DFT results

Calculations on ordered Ba0.5Ca0.5TiO3 (P4/mmm) (P4/mmm ordered phase, 33% dissimilar pairs) with LAK (remark: doubtful: it includes the strain energy of another functional's geometry) yield an energy relative to the Fm-3m order of -22.26 meV/atom.
With SevenNet-l3i5 (machine-learned potential), we obtain for ScPb2SbO6 (P4/mmm) (P4/mmm ordered phase, 67% dissimilar pairs) an energy relative to the Fm-3m order of 36.90 meV/atom.
With PBEsol, we obtain for CLLC (P4/mmm) (P4/mmm ordered phase, 67% dissimilar pairs) (remark: doubtful: it includes the strain energy of another functional's geometry) an energy relative to the Fm-3m order of 55.45 meV/atom.
With rigid-ion Morse (force field), we obtain for Sr2TiSnO6 (P4/mmm) (P4/mmm ordered phase, 67% dissimilar pairs) an energy relative to the Fm-3m order of 3.746 meV/atom.
Calculations on ordered Ba0.5Sr0.5ZrO3 (P4/mmm) (P4/mmm ordered phase, 33% dissimilar pairs) with PBE (remark: doubtful: it includes the strain energy of another functional's geometry) yield an energy relative to the Fm-3m order of -3.521 meV/atom.